First-principles data

| crystal | symmetry | method | calculated VBM–CBM gap [eV] |
|---|---|---|---|
| CuHfP₂ | P4/nmm | vdW-DF-cx | 0.00 |